Calculated properties

## Ba2AgB2S6 [C2/m]
PBEsol results
reflectance at 589 nm: 14.86 %
refractive index at 589 nm: 2.233
extinction coefficient at 589 nm: 0.197
refractive index at 193 nm: 2.187
extinction coefficient at 193 nm: 1.610

## AgAlSe₃Zn [P1, triclinic]
BEEF-vdW results
volume: 25.3 Å³/atom

## Al₂BaO₉SnSr₂ [P-3m1, trigonal]
vdW-DF results
remark: doubtful: it includes the strain energy of another functional's geometry
energy of mixing from Sr3Al2SnO9 and Ba3Al2SnO9 in the P-3m1 structure: 8.985 meV/atom

## Ge₈Si₃Sn₃ [P1, triclinic]
r2SCAN results
lattice constant a: 4.103 Å
lattice constant b: 7.106 Å
lattice constant c: 12.36 Å